Computed values

r2SCAN+rVV10 run on polar orthorhombic (Pca21) ZrO2 with Sc on 6.25% of the cation sites and compensating vacancies on 1.56% of the O sites, (111) film at -1% biaxial strain, one quasi-random Zr30Sc2O63 cell finished: calculated density = 5.937 g/cm3, effective polar phonon frequency = 312 cm^-1
r2SCAN+rVV10 run on isolated Sc atom on a suspended pristine GaS monolayer, at its deepest site (remark: a lower state that displaces an atom of the sheet isn't counted) finished: atom–sheet distance, measured from the sheet's mid-plane = 3.30 Å, q_Bader(Sc) = 1.60 e, site-projected moment of Sc (Hirshfeld scheme) = 0.23 Bohr magnetons, net magnetic moment (spin) = 1 Bohr magnetons, distance of closest approach between Sc and S atoms = 2.44 Å, distance of closest approach between Sc and Ga atoms = 2.54 Å
r2SCAN run on anatase TiO₂ (No. 141), Sb(Ti), in its lowest form at each charge (remark: not checked against measurements) finished: lowest diagonal component of the elastic dipole tensor in its principal axes, for charge state +1 and a Fermi level at the valence band edge (positive if it swells the crystal) = 6.4 eV, median eigenvalue of Pij for q = +1 and EF = Ev (positive = lattice expansion) = 6.4 eV, maximum principal elastic dipole, charge +1, EF − E_VBM = 0 (positive for expansion) = 7.2 eV
HISS run on hexagonal La₂O₃, V(O), on the O site with 4 La neighbours at a mean 2.39 Å, net spin 0 μB at charge +2 and 1 μB at charge +1, in a metastable form at charge +1 (remark: such values missed their lab check) finished: relaxation energy in charge state +2, from the equilibrium geometry of charge state +1 = 1.13 eV, HR factor, q = +2, starting at the q = +1 geometry = 41, ħΩ (charge +2, +2/+1 configuration coordinate) = 23 meV, relaxation energy in charge state +1, from the equilibrium geometry of charge state +2 = 1.20 eV, HR factor, q = +1, starting at the q = +2 geometry = 42, ħΩ (charge +1, +2/+1 configuration coordinate) = 24 meV